First-principles data

PET-OMAD-S (machine-learned potential) gives a neutral tin-on-selenium antisite (site 7 of 8) in a sheet of Se8 Sn1 Ta1 Zr2 (36-atom supercell, referenced to the pure elements) an E_form of 1.26 eV. r2SCANh predicts that Fr2 Li1 Na1 Te2 [No. 115] (remark: doubtful: it includes the strain energy of another functional's geometry) has an alloy formation enthalpy from the P4/nmm parent compounds FrNaTe and FrLiTe of 15.62 meV/atom. PBEsol gives a neutral Pt vacancy in Pt2Pd [I4/mmm] (27-atom cell, Pd-rich) an E_form of 1.18 eV. GAM gives Ba1 S2 Sr2 Te1 [No. 9] (remark: doubtful) a CBM effective mass of 0.46 m₀. HSE06 gives Zr8N2O3 [C2/m] a near-Fermi-level density of states (DOS, window half-width ≈ 0.4 eV) of 0.279 states/eV per atom. EV93 predicts that neutral helium at an interstitial site in As1 Cu1 Ga1 Pd4 [No. 123] (28 atoms per supercell) has a near-Fermi-level density of states (DOS, window half-width ≈ 0.4 eV) of 0.402 states/eV per atom. HSE06 predicts that bismuth on the tellurium site (next to 4 Cd) in Cd4 Hg1 Te6 Zn1 [No. 146] (1 out of 12) has a calculated energy gap between occupied and unoccupied states of 0.000 eV. r2SCAN+SOC gives Au2 Nb1 [No. 65] a near-Fermi-level density of states (DOS, window half-width ≈ 0.4 eV) of 0.332 states/eV per atom.